DD-RSH-CAM gives substitutional Br on the O site in orthorhombic hafnium zirconate (HfZrO4) (Cmmm) (on the 4g site with 1 Hf + 2 Zr neighbours at a mean 2.10 Å) a shortest Br–Hf separation, defect charge +1 of 2.49 angstrom, an off-center distance of the Br dopant, charge state +1 of 0.45 angstrom, a shortest Br–Hf separation, defect charge 0 of 2.49 angstrom, an off-center distance of the Br dopant, charge state 0 of 0.39 angstrom, a shortest Br–Hf separation, defect charge -1 of 2.49 angstrom and an off-center distance of the Br dopant, charge state -1 of 0.32 angstrom.